Computed values

r2SCAN+D4 run on LiAsTeS in Pm finished: formation energy per atom = -0.57 eV/atom
r2SCAN+rVV10 run on CoFeSe4 in P21/c finished: formation energy per atom = -0.32 eV/atom
DFT (r2SCAN) run on Ca2Ni4SiP3 in P4mm finished: formation energy per atom = -0.87 eV/atom
r2SCAN+U run on CoMn2MoO6 in R3 finished: formation energy per atom = -1.85 eV/atom
DFT (r2SCAN) run on KY2CuS4 in C2/m finished: formation energy per atom = -1.88 eV/atom
r2SCAN+rVV10 run on LiHSO4 in P21/c finished: formation energy per atom = -1.67 eV/atom [experiment: formation enthalpy -1143 kJ/mol]
r2SCANh run on RaTiO3 in R3m finished: formation energy per atom = -3.31 eV/atom
DFT (r2SCAN) run on Ba3Se2Cl2 in R-3m finished: formation energy per atom = -2.60 eV/atom
DFT (r2SCAN) run on LiHB2O4 in P21 finished: formation energy per atom = -2.25 eV/atom
r2SCAN+D4 run on LiBi3O4I2 in Cmcm finished: formation energy per atom = -1.35 eV/atom
DFT (r2SCAN) run on SrBeB2C in Pnma finished: formation energy per atom = -0.25 eV/atom
DFT (r2SCAN) run on α-WCl6 finished: formation energy per atom = -1.06 eV/atom [experiment: formation enthalpy -602.5 kJ/mol, or -0.8921 eV/atom (298 K)]
hybrid DFT (HSE06) run on K2ReCl6 in P4/mmm finished: formation energy per atom = -1.23 eV/atom [experiment: K2ReCl6 (Fm-3m): formation enthalpy -1310.4 kJ/mol (298 K)]
DFT (r2SCAN) run on TlCl3 in R-3c finished: formation energy per atom = -0.82 eV/atom [experiment: TlCl3 (C2/m): formation enthalpy -315.1 kJ/mol (298.15 K)]
r2SCAN+D4 run on IrTeBr in P3m1 finished: formation energy per atom = -0.31 eV/atom
DFT (r2SCAN) run on CaMgTe2 in P-421m finished: formation energy per atom = -1.39 eV/atom
r2SCAN+U run on Li2Co3I8 in R-3m finished: formation energy per atom = -0.58 eV/atom
r2SCAN+D4 run on PIBr2 in Pnma finished: formation energy per atom = -0.29 eV/atom
DFT (r2SCAN) run on AuBe in P213 finished: formation energy per atom = -0.13 eV/atom
DFT (r2SCAN) run on Zr2Ni3Ge in P63/mmc finished: formation energy per atom = -0.55 eV/atom
r2SCANh run on LuTaO4 in P21212 finished: formation energy per atom = -3.46 eV/atom
r2SCAN+rVV10 run on LiRaSeF in R-3m finished: formation energy per atom = -2.60 eV/atom
DFT (r2SCAN) run on Os2Si3 in P-4c2 finished: formation energy per atom = -0.41 eV/atom [experiment: Os2Si3 (Pbcn): formation enthalpy -49.5 kcal/mol (298 K)]
DFT (r2SCAN) run on NH4NiCl3 in I4/mcm finished: formation energy per atom = -0.78 eV/atom
DFT-PBE run on TlY2F7 in P21/m finished: formation energy per atom = -3.62 eV/atom
DFT-PBE run on NaNiRuB2 in F222 finished: formation energy per atom = -0.01 eV/atom
r2SCAN+D4 run on SeSCl2 in R3 finished: formation energy per atom = -0.03 eV/atom
r2SCAN+rVV10 run on Cu2CoCl6 in Pnnm finished: formation energy per atom = -0.86 eV/atom
DFT (r2SCAN) run on ZnCl2 in Pnnm finished: formation energy per atom = -1.30 eV/atom [experiment: ZnCl2 (phase not stated): formation enthalpy -416 kJ/mol (298 K)]
DFT-PBE run on BaCuAs in P63/mmc finished: formation energy per atom = -0.78 eV/atom
r2SCAN+U run on V3Mo2O13 in C2/m finished: formation energy per atom = -2.02 eV/atom
hybrid DFT (HSE06) run on Ba3In2O5Te in P4/mmm finished: formation energy per atom = -2.10 eV/atom